First-principles data

1. Al2ZnAu2 in P-3m1: r2SCAN calculated band gap 0.0 eV
2. LaPdSn in Pnma: MS2 calculated band gap 0.0 eV
3. InBiO2 in P6_3/mmc: HSE06 calculated band gap 0.0 eV
4. MnTl2Cl4 in I4/mmm: r2SCAN+rVV10 calculated band gap 3.1 eV
5. Hg2CdZnS4 in I-4: HSE06 calculated band gap 1.4 eV
6. Sc2Se3O10 in P2_1/c: r2SCAN+rVV10 calculated band gap 4.5 eV
7. ordered Hg0.5Zn0.5S in R3m: HSE06 calculated band gap 1.4 eV
8. Rh4Sc3 in R-3: r2SCAN+rVV10 calculated band gap 0.0 eV
9. Dy2PbS4 in Pnma: HSE06 (remark: 4f levels left out) calculated band gap 2.9 eV
10. In3Y7N2 in I4/mmm: HSE06 calculated band gap 0.0 eV
11. ZrPbS3 in Pnma: HSE06+D3 calculated band gap 1.7 eV
12. orthorhombic CaTiO3 in Pnma: DD-RSH-CAM calculated band gap 4.9 eV [expt.: band gap = 3.5 eV (powder)]